Task: estimate the DFT-HSE06 result for Ir substituting for V in CaV2O5 [Pmmn] (1 in 8) (remark: doubtful: it includes the strain energy of another functional's geometry).
Answer: substitutional energy 8.61 eV

Q: What does DFT-PBEsol give for Na replacing Sn (Na_Sn) in Sn₆SiO₈ [I-4m2] (1 in 12)?
A: The substitutional energy is -0.21 eV.

Task: estimate the N12 result for Ag replacing Pt (Ag_Pt) in Pt₂PdSi₄ [R-3m] (1 in 8) (remark: doubtful: it includes the strain energy of another functional's geometry).
Answer: substitutional energy 2.77 eV

Q: What does r2SCAN+SOC give for Si replacing Ga (Si_Ga) (site 1 of 3) in Ga₅Al₂Sb₇ [P1] (1 in 10) (remark: doubtful: it includes the strain energy of another functional's geometry)?
A: The substitutional energy is 1.60 eV.

Task: estimate the DFT-HSE06 result for S replacing Te (S_Te) (next to 3 Sb) in a sheet of ScSbSe₂Te (1 in 6) (remark: doubtful: it includes the strain energy of another functional's geometry).
Answer: substitutional energy -0.14 eV

Task: estimate the r2SCAN+D3(BJ) result for Y replacing Sc (Y_Sc) in a sheet of ScSe₂ (1 in 12) (remark: doubtful: it includes the strain energy of another functional's geometry).
Answer: substitutional energy -0.39 eV

Task: estimate the DFT-HSE06 result for Zr substituting for U in UAgCu4 [F-43m] (1 in 4) (remark: not the ground state; doubtful: it includes the strain energy of another functional's geometry).
Answer: substitutional energy -2.89 eV

Q: What does PET-OMat-S (machine-learned potential) give for Ag replacing Mg (Ag_Mg) (next to 6 Mg and 8 Sc) in Mg₅Sc₆Al [Cmmm] (1 in 15)?
A: The substitutional energy is -0.35 eV.

Task: estimate the PET-OMat-S (machine-learned potential) result for Si replacing In (Si_In) in BaInSnH [P3m1] (1 in 9).
Answer: substitutional energy 0.57 eV

Q: What does r2SCAN+D3(BJ)-ATM give for Ge replacing As (Ge_As) in Sr₂YAsO₆ [R-3] (1 in 4)?
A: The substitutional energy is 1.02 eV.

Q: What does DFT-HSE06 give for Pd replacing Ge (Pd_Ge) in Y₅Ge₃ [P6₃/mcm] (1 in 12)?
A: The substitutional energy is 0.97 eV.

Task: estimate the DFT-r2SCAN result for Al substituting for Ge (site 1 of 11) in SnGe11 [Pm] (1 in 44).
Answer: substitutional energy 0.08 eV